Computed values

When the rhombohedral Au2AgZn4 (0001) surface (No. 166) (6.9 Å film) is calculated with r2SCAN (remark: doubtful), the work function is 4.13 eV.

When the tetragonal Hf4TaN4 (001) surface (No. 87) (9.1 Å film) is calculated with WC, the work function is 2.57 eV.

When a (110) surface slab of Ti3WRu2 (about 9 Å thick, with Co for the outermost Ru) is calculated with r2SCAN (remark: doubtful), the work function is 4.41 eV.

We ran PBEsol on the (001) surface of Fe4Pt3Pd2 (C2/m) (7.7 Å film) and found that its work function is 4.95 eV.